When LiTiIrSi (space group F-43m) is calculated with DFT-r2SCAN, the net magnetic moment is 0.00 μB per atom.
We ran DFT-r2SCAN on the (11-1) surface of RhSnSbO6 (space group Pc) (remark: may be polar) and found that its surface energy is 1.52 J/m².
We ran DFT-r2SCAN on K₂NaTlZn₆O₈ (space group No. 4) and found that its volume is 14.6 Å³ per atom.
We ran Boltzmann equation in r2SCAN, with Hf's mass set to 91.2 on Lu₄HfGe₂O₁₂ (space group No. 12) (temperature: 300, mass of: Hf, mass: 91.2) and found that its share of the lattice thermal conductivity that is tunnelling between modes at 300 K by the Boltzmann equation in r2SCAN, with one element's mass changed is 3.48 %, its share of the heat-carrying phonons' scattering that is by four-phonon collisions at 300 K by the Boltzmann equation in r2SCAN, with one element's mass changed is 2.7 %, its free path beyond which half of the heat is carried at 300 K by the Boltzmann equation in r2SCAN, with one element's mass changed is 99.0 nm, its lattice thermal conductivity along a at 300 K by the Boltzmann equation in r2SCAN, with one element's mass changed is 12.01 W/(m K), its lattice thermal conductivity along b at 300 K by the Boltzmann equation in r2SCAN, with one element's mass changed is 12.94 W/(m K) and its lattice thermal conductivity along c at 300 K by the Boltzmann equation in r2SCAN, with one element's mass changed is 11.22 W/(m K).
When Cr₄Ti₅GeO₁₈ (space group No. 2) is calculated with r2SCAN+U, the formation energy is -2.80 eV per atom.
We ran DFT-r2SCAN on the (321) surface plane of Mg₃Bi₂ (magnesium bismuthide) (space group No. 206) (remark: perhaps lowered by a distortion) and found that its surface energy is 0.50 J/m².
We ran r2SCAN, from the optical spectrum on Y₂Mn₃Fe (space group No. 166) (wavelength: 633, thickness: 10) and found that its plasma energy of the free electrons is 1.64 eV.
We ran r2SCAN+rVV10 on InGeS₃ (space group No. 162) and found that its lattice thermal conductivity along a at 300 K by the Boltzmann equation in r2SCAN is 7.20 W/(m K), its lattice thermal conductivity along b at 300 K by the Boltzmann equation in r2SCAN is 7.20 W/(m K), its lattice thermal conductivity along c at 300 K by the Boltzmann equation in r2SCAN is 1.91 W/(m K), its free path beyond which half of the heat is carried at 300 K by the Boltzmann equation in r2SCAN is 67.7 nm, its mean lattice thermal conductivity with one isotope of each element at 300 K by the Boltzmann equation in r2SCAN is 5.47 W/(m K) and its share of the heat-carrying phonons' scattering that is by four-phonon collisions at 300 K by the Boltzmann equation in r2SCAN is 5.9 %.
When Sc₅Pt₂Au₃PbSn₂Bi₂ (space group No. 44) is calculated with AMSET without the carriers' screening of phonons (r2SCAN's bands fitted to HSE06's, with spin-orbit coupling), the share of polar phonons in the pure crystal's scattering of holes at 300 K is 90 %, the ratio of the best axis's peak power factor with holes at 300 K by AMSET to the worst axis's at that doping is 1.1, the peak power factor with holes at 300 K by AMSET along the best axis is 65.2 μW/(cm K²), the conductivity with 10¹⁹ holes per cm³ at 300 K by AMSET is 584 S/cm and the mobility with 10¹⁹ holes per cm³ at 300 K by AMSET is 365 cm²/(V s).
When the (120) surface plane of MgGaAlO₄ (space group No. 74) is calculated with DFT-r2SCAN, the ionization potential is 5.82 eV.
When K₄Zn₇Sn₆Sb₁₀ (space group No. 161) is calculated with HSEsol, the net magnetic moment is 0.00 μB per atom.
When Zn7Ga24O4N26 (space group Imm2) is calculated with DFT-r2SCAN, the calculated band gap is 1.26 eV.
We ran r2SCAN+rVV10 on ZrIrSb (space group No. 216) and found that its net magnetic moment is 0.00 μB per atom.
We ran r2SCAN+U on Ni5GeO8 (space group R-3m) and found that its volume is 10.0 Å³ per atom.
We ran DFT-r2SCAN on Fe₃Co₄Ga (space group No. 166) and found that its density is 8.57 g/cm³, its energy above competing phases is -3 meV/atom, its cohesive energy is 4.71 eV/atom and its states at Fermi level is 0.15 per eV per atom.
When AgCd₂AlS₄ (space group No. 121) is calculated with DFT-r2SCAN, the density is 4.35 g/cm³, the energy above competing phases is 0 meV/atom and the cohesive energy is 3.41 eV/atom.
We ran Meep, on r2SCAN on RuOs3 (space group P63/mmc) and found that its contrast of the mask's dense lines is 90.5 % and its mask's difference in best focus between two pitches is 13.4 nm.
We ran DFT-r2SCAN on the (100) surface plane of Cu₄Ge (space group No. 87) and found that its surface energy is 1.45 J/m².
When BeGa₂Se₄ (space group No. 82) is calculated with r2SCAN+rVV10, the formation energy is -0.78 eV per atom.
We ran DFT-r2SCAN on the (110) surface plane of CaAu₄Zn₂ (space group No. 139) and found that its surface energy is 0.80 J/m².
We ran r2SCAN+U with independent particles and r2SCAN+U's gap, where absorption reaches 1 per μm on LuCuO₃ (space group No. 57) (remark: by direct transitions alone, 0.57 eV above the indirect gap) and found that its photon energy at which absorption reaches 1 per μm is 1.57 eV.
We ran r2SCANh on CuScS₂ (space group No. 62) and found that its electronic permittivity is 7.83, its lowest optical vibration at Γ is 52 cm⁻¹ and its highest vibration at Γ, with the longitudinal shift is 404 cm⁻¹.
We ran DFT-r2SCAN on CuS (copper(II) sulfide) (space group No. 216) and found that its net magnetic moment is 0.00 μB per atom.
When the (001) surface plane of Pb₄La₄Ti₇O₂₄ (space group No. 1) is calculated with DFT-r2SCAN, the surface energy is 0.94 J/m².
When Ca₆SnS₈ (space group No. 225) is calculated with DFT-HSE06, the calculated band gap is 2.23 eV.
We ran r2SCAN+rVV10 on Rb2Te2 (space group Pbam) and found that its calculated Kane energy of the transition across the least direct gap is 0.00 eV.
When LiCdTiNbO₆ (space group No. 7) is calculated with DFT-HSE06 (remark: without LO-TO splitting), the highest zone-center phonon frequency is 865 cm⁻¹.
We ran r2SCAN+rVV10 on Ca₂Cu₂OI₅ (space group No. 12) and found that its formation energy is -1.19 eV per atom.
We ran r2SCANh, of the electrons alone, at long wavelengths on K₂CdSiTe₄ (space group No. 121) and found that its birefringence is 0.357 and its refractive index is 2.395.
When RbRhTe₂ (space group No. 166) (carriers: electrons) is calculated with PBEsol, with the gap widened to HSE06's, the electronic permittivity with the gap widened to HSE06's is 13.2 and the static permittivity with the gap widened to HSE06's is 15.4.
We ran DFT-r2SCAN on YCoC (space group No. 131) and found that its volume is 15.3 Å³ per atom.
When Mo₇Re₄RuAl₂ (space group No. 123) is calculated with DFT-r2SCAN, the bulk modulus is 273 GPa.